Compound  Symmetry  Method  Remark  Result
Sc8Te3  C2/m  r2SCAN+rVV10  the magnetic order is undecided  largest atomic moment 0.14 μB; magnetisation 0.01 T; size of the spin polarisation at Fermi level 6 %; lead of parallel spins over the best other order 2 meV per magnetic atom
Rh-Pt compound RhPt7  #225  r²SCAN  -  largest atomic moment 0.80 μB; magnetisation 0.31 T; size of the spin polarisation at Fermi level 12 %
Hf3FeSi3 (hafnium iron silicide)  #12  r²SCAN  -  largest atomic moment 1.46 μB; magnetisation 0.00 T; size of the spin polarisation at Fermi level 0.00 %; lead of parallel spins over the best other order -35 meV per magnetic atom
Cd15Be8RuO24 (cadmium beryllium ruthenium oxide)  #1  r2SCANh  the magnetic order is undecided  largest atomic moment 2.45 μB; magnetisation 0.08 T
LiWMoO3(PO4)2  #8  r2SCAN+U  -  largest atomic moment 0.42 μB; magnetisation 0.00 T; lead of parallel spins over the best other order -2 meV per magnetic atom
Cu3RuO6 (copper ruthenium oxide)  #148  r²SCAN  -  largest atomic moment 1.20 μB; magnetisation 0.12 T; size of the spin polarisation at Fermi level 93 %; lead of parallel spins over the best other order 33 meV per magnetic atom
La2Ni3Ge (lanthanum nickel germanide)  #187  r²SCAN  the magnetic order is undecided  largest atomic moment 0.35 μB; magnetisation 0.05 T; size of the spin polarisation at Fermi level 6 %; lead of parallel spins over the best other order 0.0 meV per magnetic atom
UZr4N5 (uranium zirconium nitride)  #87  r²SCAN  the magnetic order is undecided  largest atomic moment 0.61 μB; magnetisation 0.00 T; size of the spin polarisation at Fermi level 0.00 %; lead of parallel spins over the best other order -1 meV per magnetic atom
ErTaSi  P4/nmm  PBEsol  4f moments left out; the magnetic order is undecided  largest atomic moment 0.12 μB; magnetisation 0.08 T; size of the spin polarisation at Fermi level 7 %
perovskite CaRhO3  #62  r²SCAN  -  largest atomic moment 0.50 μB; magnetisation 0.21 T; size of the spin polarisation at Fermi level 100 %; lead of parallel spins over the best other order 28 meV per magnetic atom
Cs3Mn2Cl8 (cesium manganese chloride)  #166  r2SCAN+U+rVV10  the magnetic order is undecided  largest atomic moment 4.08 μB; magnetisation 0.25 T; size of the spin polarisation at Fermi level 100 %; lead of parallel spins over the best other order 0.0 meV per magnetic atom
MnFe14Al  Cmmm  r²SCAN  -  largest atomic moment 3.13 μB; magnetisation 2.40 T; size of the spin polarisation at Fermi level 53 %; lead of parallel spins over the best other order 12 meV per magnetic atom
Tl2Fe2HfMo6O24  #2  r2SCAN+U  -  largest atomic moment 4.03 μB; magnetisation 0.00 T; lead of parallel spins over the best other order -3 meV per magnetic atom
Th2Se3 (thorium selenide)  #62  r²SCAN  the magnetic order is undecided  largest atomic moment 0.05 μB; magnetisation 0.02 T; size of the spin polarisation at Fermi level 28 %
La-Ni-Rh compound LaNi2Rh3  #65  r²SCAN  the magnetic order is undecided  largest atomic moment 0.59 μB; magnetisation 0.00 T; size of the spin polarisation at Fermi level 0.00 %; lead of parallel spins over the best other order -3.2 meV per magnetic atom
CdCo15(CO3)16  #148  r2SCAN+U  -  largest atomic moment 2.65 μB; magnetisation 0.05 T; lead of parallel spins over the best other order -6 meV per magnetic atom
Mg2CrRh5B2  P4/mbm  r²SCAN  -  largest atomic moment 2.85 μB; magnetisation 0.00 T; size of the spin polarisation at Fermi level 0.00 %; lead of parallel spins over the best other order -131 meV per magnetic atom
Fe3Ni4Ga  I4/mmm  r²SCAN  -  largest atomic moment 3.03 μB; magnetisation 1.43 T; size of the spin polarisation at Fermi level 40 %; lead of parallel spins over the best other order 36 meV per magnetic atom
Mg8Mn3O11 (magnesium manganese oxide)  #166  HSE06  -  largest atomic moment 4.24 μB; magnetisation 0.00 T; lead of parallel spins over the best other order -60 meV per magnetic atom
Fe3Ni12Ge  P4/mmm  r²SCAN  the magnetic order is undecided  largest atomic moment 3.22 μB; magnetisation 1.13 T; size of the spin polarisation at Fermi level 54 %; lead of parallel spins over the best other order 3 meV per magnetic atom
Nb-V compound Nb5V2  #139  r²SCAN  -  largest atomic moment 1.46 μB; magnetisation 0.00 T; size of the spin polarisation at Fermi level 0.00 %; lead of parallel spins over the best other order -50 meV per magnetic atom
TlBa7(O2)8  Fmm2  PBE0  -  largest atomic moment 0.30 μB; magnetisation 0.03 T
La-Y-Ni compound LaYNi10  #47  r²SCAN  -  largest atomic moment 0.51 μB; magnetisation 0.26 T; size of the spin polarisation at Fermi level 55 %; lead of parallel spins over the best other order 28 meV per magnetic atom
Gd3Bi2O8  Cm  r²SCAN  -  largest atomic moment 6.87 μB; magnetisation 0.00 T; lead of parallel spins over the best other order -4 meV per magnetic atom